Computed values

Crystal	Symmetry	System	Functional	Remark	Substitution energy [eV]
O8SnV3	P2, no. 3	Bi replacing vanadium (Bi_V) (site 2 of 3), 1 in 6	PBEsol	-	3.6
Y2ScRh3	P4/mmm	Cd substituting for Sc, 1 in 4	BEEF-vdW	-	1.3
Ge4Ta3Zr2	P2_1/c, no. 14	Nb replacing Ta (Nb_Ta) (14-fold site), 1 in 12	HSE06	-	-0.3
ZnNi2Se4	I41/amd	Ga substituting for Zn, 1 in 4	OFR2	doubtful: it includes the strain energy of another functional's geometry	0.0
Al5As4GaSb2	P2, no. 3	Be replacing Al (Be_Al) (site 1 of 3), 1 in 10	PET-OMAD-S (machine-learned potential)	-	0.8
InPd2Zn	P4/mmm, no. 123	Si replacing In (Si_In), 1 in 8	r2SCAN+SOC	doubtful: it includes the strain energy of another functional's geometry	0.6
Ca2IrNiO6	C2/m, no. 12	Pd replacing Ir (Pd_Ir), 1 in 4	r2SCAN+rVV10	doubtful: it includes the strain energy of another functional's geometry	2.3
PdSiZr	Pnma, no. 62	Ga replacing Si (Ga_Si), 1 in 8	r2SCAN+SOC	-	0.8
Ca4IrO6	R-3c, no. 167	Mn replacing Ir (Mn_Ir), 1 in 4	r2SCAN	-	-3.9
PdSe (palladium monoselenide)	P4_2/m, no. 84	Be replacing Pd (Be_Pd) (site 1 of 3), 1 in 16	PET-OMAD-S (machine-learned potential)	-	0.1
Si3TiWZr3	P-6c2, no. 188	Sc replacing Zr (Sc_Zr), 1 in 12	r2SCAN	-	0.0
As2Hf6Mn	P-62m, no. 189	P replacing As (P_As), 1 in 6	r2SCAN+rVV10	doubtful: it includes the strain energy of another functional's geometry	-0.3